| crystal | case | theory | remark | result |
|---|---|---|---|---|
| α-quartz SiO2(10-10) with 7.6 vicinal silanols per nm² | band of the Si-O stretch of OH bonded to Si (mixed with the motion of the slab's own bonds; the lower in wavenumber of 2 such; 5 modes per cell), 1.3 nm² supercell | DFT (PBEsol) | not checked against measurements; rough, from few k-points | IR intensity per cell summed over both in-plane directions 1700 km/mol |
| H-terminated Si(111) (one H per surface Si atom) | band of the bend of SiH bonded to three Si (10 modes per cell) at the reacting site before the step Si-H* + Hf(NEtMe)4 → Si-Hf(NEtMe)3* + HNEtMe, 1.2 nm² supercell | DFT (PBEsol) | not checked against measurements | infrared intensity per cell for polarization perpendicular to the surface 0.0 km/mol |